First-principles data

a Ge vacancy near the interface of pseudomorphic Si0.75Ge0.25 on Si(001), 3.4 Å into the Si0.75Ge0.25 from interface 1, at a site bonded to 2 Ge + 2 Si by r2SCAN (remark: one site in one model; one charge is only metastable; the same calculation in HSE06 missed its lab check) => defect transition level (+2/+1) above E$_{V}$ of Si$_{0.75}$Ge$_{0.25}$ -0.24 eV
a Ge vacancy near the interface of SiO2 on Si0.75Ge0.25(001) strained to Si, 6.3 Å into the Si0.75Ge0.25 from interface 1, at a site bonded to 1 Ge + 3 Si by TASK (remark: one site in one model; one charge is only metastable; a nearby site is lower; a lower state of another sort isn't counted; the same calculation in HSE06 missed its lab check) => defect transition level (+1/0) above E$_{V}$ of Si$_{0.75}$Ge$_{0.25}$ -0.24 eV
Si dangling bond (backed by two Si and one Ge) with N in place of the Si near the interface of HfO2/SiO2 on Si0.75Ge0.25(001) strained to Si, Si$_{0.75}$Ge$_{0.25}$ side, 0.5 Å from interface 1, i.e. the upper (001) face of Si$_{0.75}$Ge$_{0.25}$ meeting SiO$_{2}$ by HISS (remark: one site in one model; one charge is only metastable; the same calculation in HSE06 missed its lab check) => defect transition level (0/-1) above E$_{V}$ of Si$_{0.75}$Ge$_{0.25}$ 1.26 eV, defect transition level (-1/-2) above E$_{V}$ of Si$_{0.75}$Ge$_{0.25}$ 1.39 eV